{"compound": "orthorhombic calcium difluoride (CaF2)", "space_group": "Pnma, No. 62", "system": "Zn(Ca), 1/8 substitution", "method": "HSE06", "a [Å]": 5.989, "b-axis length [Å]": 3.640, "lattice constant c [Å]": 6.854, "average of the 7 shortest interatomic distances from the doping site [Å]": 2.267, "atomic volume change ΔΩ/Ω_0 [%]": -1.004}
{"compound": "A15 Nb3Sn", "space_group": "Pm-3n", "system": "In substituting for Nb, 1 in 24", "method": "r2SCAN", "a [Å]": 5.316, "average of the 14 shortest interatomic distances from the doping site [Å]": 3.146, "atomic volume change ΔΩ/Ω_0 [%]": 0.684}
{"compound": "orthorhombic Pb5Sn3Te8", "space_group": "Cmmm, No. 65", "system": "Na(Pb) (site 3 of 3), 1/10 substitution", "method": "r2SCAN", "remark": "doubtful: the cells may differ in a second way, such as a distortion that only some of them made, so their differences needn't come from the stated change", "a [Å]": 12.90, "b-axis length [Å]": 13.00, "lattice constant c [Å]": 6.446, "average of the 6 shortest interatomic distances from the doping site [Å]": 3.222, "atomic volume change ΔΩ/Ω_0 [%]": -0.550}
{"compound": "orthorhombic scandium sesquisulfide (Sc2S3)", "space_group": "Fddd, No. 70", "system": "Sb(S) (site 2 of 2), 1/24 substitution", "method": "r2SCAN", "a [Å]": 7.467, "b-axis length [Å]": 10.42, "lattice constant c [Å]": 22.25, "average of the 4 shortest interatomic distances from the doping site [Å]": 2.911, "atomic volume change ΔΩ/Ω_0 [%]": 1.256}